Simulation summary

Task: estimate the HSE06+D3(BJ) result for a sheet of NbSn2S4Se2 (C2/m, no. 12) (3L).
Answer: DOS near EF (about ±0.2 eV) 0.167 states/eV per atom

Task: estimate the BLYP result for the (100) surface of Hf2Al (I4/mcm) (16.9 Å film).
Answer: DOS near EF (about ±0.2 eV) 0.986 states/eV per atom

Q: What does mBEEF give for Rh2Cu5(001) (C2/c, no. 15) (10.0 Å thick film)?
A: The DOS near EF (about ±0.2 eV) is 0.856 states/eV per atom.

Task: estimate the DFT-HSE06 result for Ti2MoAl(110) (P4/mmm, no. 123) (6.8 Å thick film).
Answer: DOS near EF (about ±0.2 eV) 0.730 states/eV per atom